Simulation summary

Compound	System	Method	Remark	ΔE(free molecule + empty glass → pre-reaction complex) [eV]
a-SiO2 after densification	reaction Si-O + NH3 → Si-NH2 + H-O of one molecule with one Si-O bond, one bond selected for low ETS, r = 1.65 Å, CN(attacked Si) = 4 O, CN(leaving O) = 2 Si, θ(Si–O–Si) = 123°	r2SCAN+rVV10	not checked against measurements; the glass is a bond-switching model	-0.63